| formula | system | method | remark | thermodynamic charge transition level ε(0/-1) referenced to the In0.5Ga0.5As valence band maximum [eV] | thermodynamic charge transition level ε(0/-2) referenced to the In0.5Ga0.5As valence band maximum [eV] | thermodynamic charge transition level ε(-1/-2) referenced to the In0.5Ga0.5As valence band maximum [eV] |
|---|---|---|---|---|---|---|
| As_Ga in the vicinity of the Al2O3/In0.5Ga0.5As(001) (As-terminated) interface | at a depth of 2.3 Å in In0.5Ga0.5As, measured from interface 1 between its upper As-terminated (001) face and Al2O3 | HISS | one site in one model; one charge is only metastable; the same calculation in HSE06 missed its lab check | 1.54 | 1.25 | 0.96 |